When a random atom in low-density non-crystalline InGaZnO4 (mass density 5.53 g/cm³) (pristine structure) is calculated with HSE06 ΔSCF on r2SCAN geometries (remark: not checked against measurements; a learned potential made the glass), the core-level O 1s binding-energy shift (relative to its element's mean in the defect-free film, mean over the 4 sites where it's bonded to 1 Ga and 3 Zn) is 0.17 eV, the core-level O 1s binding-energy shift (relative to its element's mean in the defect-free film, mean over the 4 sites where it's bonded to 2 In and 1 Ga) is -0.07 eV, the core-level O 1s binding-energy shift (relative to its element's mean in the defect-free film, mean over the 5 sites where it's bonded to 2 In, 1 Ga and 1 Zn) is 0.17 eV, the core-level O 1s binding-energy shift (relative to its element's mean in the defect-free film, mean over the 5 sites where it's bonded to 2 In and 2 Zn) is -0.26 eV, the core-level O 1s binding-energy shift (relative to its element's mean in the defect-free film, mean over the 4 sites where it's bonded to 4 In) is -0.08 eV and the core-level O 1s binding-energy shift (relative to its element's mean in the defect-free film, mean over the 6 sites where it's bonded to 1 In and 2 Ga) is 0.15 eV.

We ran HSE06 ΔSCF on r2SCAN geometries on fluorine substituting for oxygen adjacent to hafnium substituting for silicon in α-quartz SiO2 (P3_221, no. 154) (charge -1, atom: O with 1 Si at 1.60 Å and 1 Hf at 1.95 Å, 1.9 Å from the defect) (remark: such values missed their lab check) and found that its core-level O 1s binding-energy shift (relative to the perfect crystal) is -2.08 eV.